- ordered Mg0.25Zn0.75Se in P-43m, #215, Si dopant on a Mg site (SiMg), ordered compound, μi set to the pure elements: HSE (remark: not checked against measurements) midgap formation energy 2.87 eV, thermodynamically stable charge state at EF = E_VBM + Eg/2 2 e, ΔEf(q = +2) with the Fermi energy at the VBM 0.23 eV, ΔEf(q = 0) with the Fermi energy at the VBM 4.18 eV